DFT results

We ran HISS on the (11-20) surface of TlCdSbBr6 in #149 (7.1 Å thick) and found that its ionization energy is 7.77 eV. When YCuSi3 in P2/m is calculated with HSEsol, the mean density of states in a window of roughly ±0.2 eV centred on E_F is 0.140 states/eV per atom. When the (110) surface of Ag2Cu7 in #71 (8.4 Å thick) is calculated with r2SCAN meta-GGA, the mean density of states in a window of roughly ±0.2 eV centred on E_F is 0.281 states/eV per atom. When Ga13CN in R3m is calculated with DFT (PBEsol) (remark: doubtful: the cell and its end members may not have kept one structure), the E_mix (ref. Ga13C2 and Ga13N2, both R-3m) is -10.91 meV atom⁻¹. We ran PBEsol+DMFT on Zr6VSb2 in #189 and found that its long-time d-shell moment in the paramagnet (maximum over sites) is 0.213 μ_B, its largest unscreened (instantaneous) d-shell local moment is 1.908 μ_B and its quasi-particle mass in units of the bare band mass is 1.054. When a neutral vacancy on the Cu sublattice (VCu) in TiNi4Cu in #216 (supercell of 24 atoms) is calculated with PBEsol+DMFT, the long-time d-shell moment in the paramagnet (maximum over sites) is 0.099 μ_B and the largest unscreened (instantaneous) d-shell local moment is 1.629 μ_B. When a neutral H interstitial defect (H(i)) in CsSnGaF6 in #1 (supercell of 27 atoms) is calculated with DFT (PBEsol), the largest displacement magnitude among host-lattice atoms is 0.284 angstrom. When Sn at the As position (SnAs) (site 1 of 2) in In2Al2PAs3 in #38 (1 of 12 replaced) is calculated with DFT (PBEsol), the calculated widest gap in the density of states around E_F is 0.203 eV and the calculated energy gap between occupied and unoccupied states is 0.000 eV. When the (100) surface of CsPbBr3 in Cmcm (8.9 Å film) is calculated with HSE06 hybrid DFT, the calculated smallest direct gap is 3.576 eV. We ran HSE06 hybrid DFT on vanadium at the Mo position in CaMo2O4 in #74 (1 of 8 replaced) and found that its total spin magnetic moment of the cell is 1 μ_B and its largest local magnetic moment (spin contribution) is 1.788 μ_B. When Ta at the Bi position (TaBi) in rhombohedral BiAlO3 in #161 (1 of 8 replaced) is calculated with HSE06 hybrid DFT, the calculated widest gap in the density of states around E_F is 3.314 eV, the calculated energy gap between occupied and unoccupied states is 0.503 eV, the total spin magnetic moment of the cell is 2 μ_B and the largest local magnetic moment (spin contribution) is 1.359 μ_B. When ZrFeNiSi2 in #119 is calculated with HSE06 hybrid DFT, the calculated bandgap is 0.00 eV. We ran PET-OMat-S (machine-learned potential) on a neutral N interstitial defect (N(i)) in Mg15Bi in #187 (32-atom cell, Bi-rich growth conditions) and found that its defect formation enthalpy ΔH_f is -1.50 eV. When a neutral O interstitial defect (O(i)) in MnNi6Zn in #187 (supercell of 24 atoms) is calculated with DFT (PBEsol), the largest displacement magnitude among host-lattice atoms is 0.133 angstrom. When AgAuCu4Ga2Te8 in Imm2 is calculated with BEEF-vdW (remark: doubtful: it includes the strain energy of another functional's geometry), the E_mix (ref. AuCu2GaTe4 and AgCu2GaTe4, both Amm2) is -0.303 meV atom⁻¹. When MoIr2 in #62 is calculated with HSE06 hybrid DFT, the calculated bandgap is 0.00 eV.